Calculated properties

orthorhombic AuBTi in Cmcm was studied in r²SCAN+SOC, where its V/N equals 12.5 Å3/atom. orthorhombic AsCsKLi4P in Pmm2 was studied in PBEsol+D3(BJ), where its softest optical mode frequency at q = 0 (negative if unstable) equals 55.90 cm^-1. MgZn2S2Te in Imm2 (-0.8% uniaxial strain along [100]) was studied in GGA-PBEsol (remark: without LO-TO splitting), where its maximum zone-center phonon frequency (no LO-TO splitting) equals 345 cm^-1. Within r²SCAN, TaMoPd10 in C2/m is found to have a formation energy of -0.24 eV/atom. tetragonal BaLaMg2 in P4/mmm was studied in HSE, where its softest optical mode frequency at q = 0 (negative if unstable) equals -31.04 cm^-1. Within r²SCAN, cubic CuNi in Pm-3m is found to have a volumetric mass density of 9.299 g/cm³, a mean nearest-neighbor separation of 2.420 angstrom, a unit-cell edge length a of 2.795 angstrom and a mean distance d_avg of the 8 nearest atoms from the Ni site of 2.420 angstrom. AlBN2 in P-4m2 (at 4 GPa) was studied in r²SCAN, where its ΔV/V0 equals -1.390 %. cubic BaMoO3 (+0.5% uniaxial strain along [001]) was studied in HSE12s (remark: without LO-TO splitting), where its maximum zone-center phonon frequency (no LO-TO splitting) equals 559 cm^-1. Within optPBE-vdW, orthorhombic N4TaV2Zr in Pmm2 is found to have a V/N of 10.4 Å3/atom. Within HSE, tetragonal CdCu in P4/mmm (remark: without LO-TO splitting) is found to have a maximum zone-center phonon frequency (no LO-TO splitting) of 159 cm^-1. Within r²SCAN+D3(BJ)-ATM, rhombohedral BaMgO8S2 in R-3 is found to have an electron effective mass of 0.49 m₀. PtAu3 in P4/mmm was studied in r²SCAN, where its volumetric mass density equals 19.30 g/cm³, its mean nearest-neighbor separation equals 2.853 angstrom, its unit-cell edge length a equals 2.882 angstrom, its lattice constant c equals 8.141 angstrom and its mean distance d_avg of the 12 nearest atoms from the Pt site equals 2.856 angstrom. Within r²SCAN-L, tetragonal HfMnRu2 in P4/mmm (remark: doubtful: it includes the strain energy of another functional's geometry) is found to have a formation energy of -0.45 eV/atom. orthorhombic CrIrRu5Ti in Amm2 (at 4 GPa) was studied in r²SCAN, where its V/N equals 13.5 Å3/atom. Heusler Ru2SnZr was studied in GGA-PBEsol, where its density of states N(E) averaged over approximately EF ± 0.2 eV equals 0.111 states/eV per atom. tetragonal NiTa in P4/nmm was studied in r²SCAN, where its formation energy equals -0.24 eV/atom.